DFT results

When the reaction O-BMe2* + O3 → O-BMe(OOOMe)* (oxidant's insertion; following O-H* + BMe3 → O-BMe2* + CH4; the grafted B is bonded to one O of the surface) on low-cristobalite SiO2(101) with 4.9 single silanol groups per square nanometre (cell cross-section 1.63 nm² parallel to the surface) is calculated with r²SCAN+rVV10 (remark: not checked against measurements; a barrierless path may exist; a lower path may exist; one determinant describes ozone poorly; other bonds change too), the forward reaction barrier from the adsorbed state is 0.19 eV, the energy of the transition state above the separated reactants is -0.14 eV, the activation energy for the back reaction is 3.16 eV and the energetic span of the reaction path (largest rise from any state to a later one) is 0.19 eV.